{"formula": "added hydrogen atom in amorphous TaC", "case": "1 cell, minimum-energy site, neighbor distances d(Ta) = 2.04, 2.08, 2.22, 2.48 Å, excl. ZPE", "xc": "r2SCAN meta-GGA", "remark": "not checked against measurements; the glass itself settled at a site, which makes this unsure; a learned potential made the glass", "lowest site solution energy per atom referenced to gaseous H2 [eV]": -0.54}
{"formula": "added helium atom in amorphous W2N", "case": "in one cell, at the most stable site, with nearby atoms N 2.17, N 2.31, N 2.31, N 2.42, W 2.69, W 2.87, W 2.93, W 2.96, W 3.02, W 3.05, W 3.06, W 3.11 Å away, without zero-point energy", "xc": "PBEsol on rescaled r2SCAN geometries", "remark": "not checked against measurements; a learned potential made the glass", "solution energy of helium at the most stable site per atom, w.r.t. He gas [eV]": 0.81}
{"formula": "added nitrogen atom in amorphous Mo2C", "case": "one supercell, lowest-energy site, neighbors Mo 2.06, Mo 2.10, Mo 2.11, Mo 2.13, Mo 2.13, Mo 2.24 Å, no zero-point energy", "xc": "PBEsol on rescaled r2SCAN geometries", "remark": "not checked against measurements; a cell of the glass isn't fully settled; a learned potential made the glass", "lowest site solution energy per atom referenced to gaseous N2 [eV]": -1.67}
{"formula": "added sulfur atom in amorphous Ti35Al15N50", "case": "ensemble average over cells, no zero-point contribution", "xc": "PBEsol on rescaled r2SCAN geometries", "remark": "not checked against measurements; a site's energy may be too low, if the glass itself settled; a most stable site has a host atom moved to another place, and a lower one may have been missed; the glass itself settled at a site, which makes this unsure; a learned potential made the glass", "solution energy per atom at the most stable site relative to triplet S2 gas [eV]": -2.91}
{"formula": "added boron atom in amorphous Ta4N5", "case": "in one cell, at the most stable site, with nearby atoms N 1.45, N 1.49, N 1.50, Ta 2.61, Ta 2.71, Ta 2.97, Ta 2.99 Å away, without zero-point energy", "xc": "PBEsol on rescaled r2SCAN geometries", "remark": "not checked against measurements; a most stable site has a host atom moved to another place, and a lower one may have been missed; a learned potential made the glass", "dissolution energy at the most stable site, per atom, with α-rhombohedral B as reference [eV]": -0.85}
{"formula": "an extra B atom in amorphous Ti35Al15N50", "case": "in one cell, at the most stable site, with nearby atoms N 1.44, Ti 2.06, Al 2.19, Ti 2.19, Ti 2.24, Ti 2.38 Å away, without zero-point energy", "xc": "RPBE on rescaled r2SCAN geometries", "remark": "not checked against measurements; a site's energy may be too low, if the glass itself settled; a cell of the glass isn't fully settled; a most stable site has a host atom moved to another place, and a lower one may have been missed; a learned potential made the glass", "dissolution energy at the most stable site, per atom, with α-rhombohedral B as reference [eV]": -0.64}
{"formula": "added chlorine atom in amorphous W36Si14N50", "case": "in one cell, at the most stable site, with nearby atoms W 2.51, N 2.67, N 2.69, W 2.72, N 2.82 Å away, without zero-point energy", "xc": "PBEsol on rescaled r2SCAN geometries", "remark": "not checked against measurements; a cell of the glass isn't fully settled; a learned potential made the glass", "lowest site solution energy per atom referenced to gaseous Cl2 [eV]": -1.16}
{"formula": "added hydrogen atom in amorphous W64B20N16", "case": "single cell, lowest-energy site, W neighbors at 1.83, 1.85 and 1.89 Å, no ZPE", "xc": "RPBE on rescaled r2SCAN geometries", "remark": "not checked against measurements; a learned potential made the glass", "lowest site solution energy per atom referenced to gaseous H2 [eV]": 0.07}
{"formula": "added nitrogen atom in amorphous W64B20N16", "case": "ensemble average over cells, no zero-point contribution", "xc": "RPBE on rescaled r2SCAN geometries", "remark": "not checked against measurements; a site's energy may be too low, if the glass itself settled; a most stable site has a host atom moved to another place, and a lower one may have been missed; a cell of the glass isn't fully settled; a learned potential made the glass", "lowest site solution energy per atom referenced to gaseous N2 [eV]": -0.69}
{"formula": "added bromine atom in amorphous TaN", "case": "in one cell, at the most stable site, with nearby atoms Ta 2.63, Ta 2.70, Ta 2.70, N 2.72, N 2.76, N 2.95, N 2.99, Ta 3.12 Å away, without zero-point energy", "xc": "RPBE on rescaled r2SCAN geometries", "remark": "not checked against measurements; a site's energy may be too low, if the glass itself settled; a most stable site has a host atom moved to another place, and a lower one may have been missed; a learned potential made the glass", "lowest site solution energy per atom referenced to gaseous Br2 [eV]": 0.07}
{"formula": "an extra N atom in amorphous Ru80P20", "case": "in one cell, at the most stable site, with nearby atoms Ru 1.91, Ru 1.91, Ru 1.95, Ru 1.99 Å away, without zero-point energy", "xc": "r2SCAN meta-GGA", "remark": "not checked against measurements; a learned potential made the glass", "lowest site solution energy per atom referenced to gaseous N2 [eV]": 0.29}
{"formula": "added carbon atom in amorphous Ta2N", "case": "one supercell, lowest-energy site, neighbors Ta 2.15, Ta 2.16, Ta 2.18, Ta 2.22, Ta 2.25, Ta 2.30 Å, no zero-point energy", "xc": "RPBE on rescaled r2SCAN geometries", "remark": "not checked against measurements; a most stable site has a host atom moved to another place, and a lower one may have been missed; a learned potential made the glass", "heat of solution per atom at the most favorable site, relative to diamond [eV]": -1.74}
{"formula": "added sulfur atom in amorphous WSi2", "case": "in one cell, at the most stable site, with nearby atoms Si 2.19, Si 2.36, Si 2.36, W 2.47 Å away, without zero-point energy", "xc": "r2SCAN meta-GGA", "remark": "not checked against measurements; a most stable site has a host atom moved to another place, and a lower one may have been missed; a learned potential made the glass", "solution energy per atom at the most stable site relative to triplet S2 gas [eV]": -0.99}
{"formula": "added fluorine atom in amorphous W4N", "case": "single cell, lowest-energy site, W neighbors at 2.12, 2.17 and 2.28 Å, no ZPE", "xc": "r2SCAN meta-GGA", "remark": "not checked against measurements; a cell of the glass isn't fully settled; a learned potential made the glass", "lowest site solution energy per atom referenced to gaseous F2 [eV]": -2.71}